DFT results

According to r²SCAN, a Ga atom (bonded to 4 O at 1.81 to 1.88 Å) in amorphous InGaZnO4 of low density (4.75 g/cm³) (defect-free, quenched sample 2) (remark: such values missed their lab check; a learned potential made the glass) has a ⁷¹Ga quadrupole coupling constant (C_Q) of -17.7 MHz and a quadrupole asymmetry parameter η of 0.71. According to HSE06 on r2SCAN geometries, a Ga atom (bonded to 5 O; 3.97 Å from the defect) at an O vacancy (charge +2; the missing O was bonded to 2 In and 1 Zn; nearest metals In at 2.2 Å, In at 2.5 Å, Zn at 2.7 Å, Ga at 3.4 Å and Ga at 3.5 Å) in amorphous oxide with a metal composition of In:Ga:Zn = 1:3:2 (remark: such values missed their lab check; a learned potential made the glass; includes a lasting rearrangement of the glass) has a ⁷¹Ga quadrupole coupling constant (C_Q) of -12.4 MHz.